Calculated properties

Formula	Case	Functional	Remark	Result
amorphous AlF3 (a-AlF3)	reaction Al* + 3 F* + HCOOH(g) → Al vacancy + AlF2(HCOO)(g) + HF(g) at a top Al atom (originally bonded to 5 F), in-plane supercell area: 1.39 nm2	RPBE//r²SCAN+rVV10	r2SCAN+rVV10 missed its lab check on which materials etch; one site of one small amorphous model	overall reaction energy per atom removed 2.26 eV
low-density amorphous InGaZnO4 (4.75 g/cm³)	Zn atom (bonded to 4 O at 1.91 to 2.00 Å), defect-free, melt-quenched sample 1	LAK on r²SCAN geometries	such values missed their lab check; a learned potential made the glass	C_Q(⁶⁷Zn) -13.7 MHz
P21/c ZrO2 with N substituting on 3.12% of anion sites, charge-balanced by O vacancies at 1.56% site concentration	lattice-matched to the (001) plane of the polar phase at 0% biaxial strain, in its own lowest-energy orientation, Zr32O61N2 supercell	PBEsol	not checked against measurements	average low-frequency dielectric constant at constant strain 20.6; static ε^S33 in the film frame, long axis along the normal and twofold axis in the plane 17.5; mean optical dielectric constant 5.42; minimum principal value of the static relative permittivity tensor at fixed strain 17.3; intermediate principal value of the clamped static dielectric tensor 22.1; maximum principal value of the clamped static dielectric tensor (constant strain) 22.5
Cu_2 cluster on H-terminated Si0.5Ge0.5(100)-(2×1) (one H per dimer atom)	non-reacted adsorption configuration	HSE06+D3(BJ)//r²SCAN+rVV10	the same calculation in r2SCAN+rVV10 missed its lab check; an atom lies within the surface; rests on an intact structure that is metastable against reacting with the surface	energy of the heaped or upright form less the flat-lying form 0.35 eV
amorphous indium zinc oxide (5:1 In:Zn) with one O replaced by Cl	O site with O–In bonds of 2.10, 2.11 and 2.15 Å before defect formation, εF at the CBM, μ = ½E(Cl2) and ½E(O2)	HISS	a learned potential made the glass; not checked against measurements; one site in one model; may include the glass's own relaxation; includes a lasting rearrangement of the glass	energy required to form the defect in charge state -1 4.18 eV
surface reaction CH3N(C)CH2_ads → CH3N(C)CH_ads + H_ads on single-crystal Ni(111)	-	harmonic transition-state theory on RPBE//rev-vdW-DF2	-	log₁₀ of the forward rate constant kf (s⁻¹) at 200 °C 5.9; log₁₀ of the forward rate constant kf (s⁻¹) at 300 °C 7.3; log₁₀ of the forward rate constant kf (s⁻¹) at 400 °C 8.2; log10 of the reverse rate constant in s⁻¹ at 300 °C, per site at unit coverages 7.6
XeF2 adsorbed on fluorinated monoclinic ZrO2(-111), with 18.0 F per nm²	coverage 0.75 per nm², intact	r²SCAN+rVV10	the surface is metastable, as it has a lower form; a bond of the surface opens	surface preparation energy (distortion to the adsorption geometry) 0.46 eV; E_def(adsorbate) 0.14 eV; interaction energy of the deformed adsorbate and surface -1.54 eV; dispersion component of the adsorption energy from the nonlocal correlation functional -0.26 eV; adsorption-induced change in zero-point energy 0.03 eV; maximum harmonic frequency of the adsorbate 581 1/cm
bare C54-TiSi2(001)	(ethylcyclopentadienyl)(pyrrolyl)ruthenium adsorbed, 1.57 nm² cell, gas at 10 Pa	transition-state theory on optB88-vdW//r²SCAN+rVV10	not checked against measurements; the adsorbed molecule has a nearly broken bond; the slab has a lower form	log10 of the equilibrium site occupancy (fraction of sites) by the intact molecule at 250 °C, neglecting reactions 0.0
CHCC(ads) on NbSi2(10-12) with Si termination	-	RPBE//rev-vdW-DF2	the same calculation in rev-vdW-DF2 missed its lab check; the surface itself rearranges	formation energy ΔEf with respect to gaseous CH4 and H2 4.59 eV
gaseous germanium tetraiodide (GeI4)	I atom (bonded to Ge; one of 4 alike), free gas-phase molecule	RPBE ΔSCF on r²SCAN+rVV10 geometries	-	I 3d5/2 XPS binding energy on the vacuum scale with single-line experimental calibration 626.33 eV; EB(I 3d5/2) − EB(I 3d5/2, I bonded to H in HI gas) -1.23 eV
amorphous Al2O3 film surface with an areal OH density of 7.2/nm²	reaction [C5H9O2]* + Mo(CO)6 → [C5H9O2]Mo(CO)5* + CO at a full inhibitor layer of pivalic acid (bound by tBuCOOH + OH* → C5H9O2* + H2O; 3.6 per nm²), 1.11 nm² periodic slab model	rev-vdW-DF2//r²SCAN+rVV10	not checked against measurements; one patch of a glass that a learned potential made; the slab has a lower form	TS energy relative to separated reactants 1.55 eV; surface reaction barrier starting from the adsorbed state 1.86 eV; adsorbed-product state energy with respect to the isolated reactants 1.19 eV; overall reaction energy, separated reactants to separated products 1.33 eV
clean TiN(100) slab	etch step *Ti + *NH2 + HCl(g) → *Ti-Cl + NH3(g) (HCl turning NH2 into NH3; once the site has reacted with 2 HCl), in-plane supercell area: 1.16 nm2	r²SCAN+rVV10	not checked against measurements; a better way to the gas may need less; no saddle was found; the barrier from the intact adsorbed state is unknown	overall barrier including desorption (largest rise from any state to a later one) 1.47 eV